First-principles data

Formula; Symmetry; Case; Theory; off-center displacement of Cl [Å]
Ru; P6_3/mmc, #194; C-Cl pair, with C interstitial and Cl substituting off-center for Ru,, 96-site supercell, 3.51 Å apart, sharing no host neighbours, C beside 6 Ru, Cl beside 3 Ru; r2SCAN meta-GGA; 0.55